{"formula": "1T-platinum diselenide", "sg": "P-3m1", "case": "2D sheet, number of layers: 5", "xc": "DFT-PBE", "density of electronic states g(E) within roughly 0.2 eV on either side of the Fermi level [states/eV per atom]": 0.201}
{"formula": "palladium monosilicide (PdSi)", "sg": "P2_13", "xc": "optB88-vdW", "density of electronic states g(E) within roughly 0.2 eV on either side of the Fermi level [states/eV per atom]": 0.325}